| Crystal | Space group | System | Functional | Result |
|---|---|---|---|---|
| NaBeSb | P6_3/mmc | Se atom occupying a Sb lattice site (Se_Sb), 1 of 8 replaced | DFT-HSE06 | theoretical widest gap near the Fermi level 1.250 eV; theoretical gap between filled and empty levels 0.000 eV |
| Mg4IrPdGe2 | P-6m2 | neutral Pd vacancy, 32-atom cell | optB88-vdW | density of states within about 0.4 eV of the Fermi level 0.224 states/eV per atom |